Calculated properties

La3Zn2Ga [Cmmm]; BEEF-vdW; mean atomic volume 27.2 Å^3/atom
Cu3Au3Ti2ZrHf3 [Cmm2], +1.2% [001] uniaxial strain; HSE; mean atomic volume 17.5 Å^3/atom